DFT results

| formula | space group | system | method | remark | ⁹¹Zr quadrupole coupling constant C_Q [MHz] |
|---|---|---|---|---|---|
| monoclinic ZrO2 | P21/c | Si on Zr's site next to Si on Zr's site, charge -1, spin 1/2, about C1 symmetry, nucleus: Zr with 7 O at 2.07 to 2.26 Å, 3.37 Å from the atom with the most spin | PBEsol on HSE06 geometries | not checked against measurements; this charge is never the stable one | -18.1 |